{"compound": "Zr8GeSi7", "space_group": "Cm", "method": "r²SCAN", "ρλ [10⁻¹⁶ Ω m²]": 33.4, "ρ × λ (best axis) [10⁻¹⁶ Ω m²]": 31.9, "ρλ along the worst axis [10⁻¹⁶ Ω m²]": 35.4, "transport spin polarisation Pt (negative for minority spin) [%]": 0.00}
{"compound": "As₄C₆Zr₉", "space_group": "P-3m1", "method": "r²SCAN", "ρλ [10⁻¹⁶ Ω m²]": 20.3, "ρ × λ (best axis) [10⁻¹⁶ Ω m²]": 14.9, "ρλ along the worst axis [10⁻¹⁶ Ω m²]": 75.2, "transport spin polarisation Pt (negative for minority spin) [%]": 0.00}
{"compound": "C₈Hf₄S₅Zr₈", "space_group": "R3m", "method": "r²SCAN", "ρλ [10⁻¹⁶ Ω m²]": 33.9, "ρ × λ (best axis) [10⁻¹⁶ Ω m²]": 22.9, "ρλ along the worst axis [10⁻¹⁶ Ω m²]": 798.3, "transport spin polarisation Pt (negative for minority spin) [%]": 0.00}
{"compound": "Ni₇Si (nickel silicide)", "space_group": "Fm-3m", "method": "PBEsol", "ρλ [10⁻¹⁶ Ω m²]": 8.1, "ρ × λ (best axis) [10⁻¹⁶ Ω m²]": 8.1, "ρλ along the worst axis [10⁻¹⁶ Ω m²]": 8.1, "transport spin polarisation Pt (negative for minority spin) [%]": -15}